DFT results

hydrogen at an interstitial site near the junction of orthorhombic-phase HfO2(100) and amorphous SiO2 (2.8 Å into the amorphous SiO2 from interface 2, bonded to 1 O at charge +1, bonded to 1 Hf + 1 Si at charge -1) was studied in r2SCAN meta-GGA (remark: one site in one model; one charge is only metastable; its depth differs with its charge; the same calculation in HSE06 missed its lab check), where its (+1/0) charge transition level above the VBM of orthorhombic HfO2 equals 5.37 eV.